Compound  Symmetry  System  Functional  Average nearest-neighbor distance at the 7-coordinate dopant site [Å]  Relative variation of the volume per atom [%]
orthorhombic GaAl  Aem2  Pb substitutional on Ga (Pb_Ga), 1 in 16  GGA-PBE  3.232  0.564
orthorhombic Ga  Cmce  substitutional Al (Al_Ga), 1 in 32  GGA-PBEsol  2.688  0.096